PET-MAD-S 1.6 (machine-learned potential) predicts that Mg4Cd4S4TeSe3 (space group I4/mmm, #139) has a ΘD (elastic) of 319.7 K.

DFT-r2SCAN gives Sc3HfO6 (space group P2_1/m, #11) a ΘD (elastic) of 584.8 K.

DFT-PBEsol gives SrCa2Ga (space group P4/mmm, #123) a ΘD (elastic) of 223.6 K.

DFT-PBEsol predicts that Ca2Zn3Ge (space group Pmc2_1, #26) has a ΘD (elastic) of 335.3 K.